First-principles data

low-density non-crystalline InGaZnO4 (mass density 4.75 g/cm³), O atom (bonded to 2 In and 1 Zn; 3.59 Å from the defect) at interstitial H (charge -1; as a hydroxyl; nearest metals In at 2.5 Å, Zn at 2.5 Å, In at 2.8 Å, Ga at 2.9 Å and In at 3.0 Å) by r2SCAN (remark: such values missed their lab check; a learned potential made the glass; metals trap two of the electrons, and in HSE06 such forms are almost never as stable as charge +1) → oxygen-17 quadrupolar coupling C_Q 5.57 MHz, asymmetry η_Q of the quadrupole coupling tensor 0.50